compound	case	method	remark	segregation energy from the film's middle (negative if favorable) [eV per Sn]
vacuum-separated ZrO<sub>2</sub> (100) slab containing 6 cation planes and constructed from the non-centrosymmetric orthorhombic structure (space group Pca2_1)	spontaneous polarization along c, 1×2 cell, bare surfaces, 1 Zr replaced by Sn per 51 Å² cell, dopants in the outermost cation plane	one-shot HSE06 on r2SCAN+rVV10 orbitals and geometries	the same calculation in r2SCAN+rVV10 missed its lab check; the doped film is only metastable; the doped film is only metastable with the dopants in the middle	-0.304